Calculated properties

1. KRe3O2N4 (space group Cm): r2SCAN+rVV10 B0 108 GPa
2. La2SeS2 (space group P-3m1): HSE06 calculated VBM–CBM gap 2.97 eV
3. FeTiO3 (space group Pnc2): r2SCAN+U magnetic moment 0.00 μB/atom
4. Rb2PtBr5 (space group I4/mmm): r2SCAN atomic volume 36.0 Å^3/atom
5. Sc2Ni3Si (space group P63/mmc): PBE atomic volume 13.9 Å^3/atom
6. Ge5Sb2Te5 (space group P3m1): r2SCAN+D4 theoretical density 6.25 g/cm³, N(EF) 0.054 per eV per atom
7. Ag4MgSnTe4 (space group Cm): HSEsol calculated minimum direct energy gap 1.20 eV, theoretical density 6.86 g/cm³
8. CoMnRh2O6 (space group R3): r2SCAN+U atomic volume 10.3 Å^3/atom
9. Tl2Cu2HfSe4 (space group P42/mcm): r2SCAN+rVV10 ΔHf -0.72 eV/atom
10. filled skutterudite LaFe4Sb12: r2SCAN magnetic moment 0.00 μB/atom
11. LuMnGa (space group Amm2): r2SCAN maximum local magnetic moment 3.90 Bohr magnetons, magnetisation μ0M 0.00 T, abs((N_↑ − N_↓)/(N_↑ + N_↓)) at EF 0.0 %, ferromagnetic stabilization energy relative to the lowest competing magnetic order -135 meV per magnetic atom
12. K4LiMnFe4O10 (space group I-42d): r2SCAN+U atomic volume 14.5 Å^3/atom
13. Gd2MgTe4 (space group Fd-3m), transition: Néel: r2SCAN fit to orders θCW (fit to energies of magnetic configurations) -10 K
14. Sr2La3Ge3 (space group P63/mcm): r2SCAN maximum local magnetic moment 0.08 Bohr magnetons, abs((N_↑ − N_↓)/(N_↑ + N_↓)) at EF 21 %
15. Li5CuTl2Pb (space group P3m1), no spin: r2SCAN calculated VBM–CBM gap 0.00 eV
16. Ca2PtIn (space group Fm-3m): r2SCAN atomic volume 23.9 Å^3/atom